Compound  System  Theory  Remark  Spin-up minus spin-down s-electron count in the atomic PAW sphere [electrons]  p-electron spin moment of the atom within its PAW sphere [electrons]
InGaZnO4 in the amorphous phase  O atom (neighbours Ga at 1.79 Å (which has 3 O), Zn at 1.93 Å (5 O), Zn at 2.06 Å (6 O); 2.81 Å from the defect) at an O vacancy (charge +1; the missing O was bonded to 1 In, 1 Ga and 2 Zn; nearest metals Ga at 1.9 Å, Zn at 2.2 Å, Zn at 2.3 Å, In at 2.4 Å and Zn at 3.3 Å)  HSE06 on r2SCAN geometries  a learned potential made the glass; it may ionize in a larger cell; this form is never the stable one in HSE06  0.005  0.044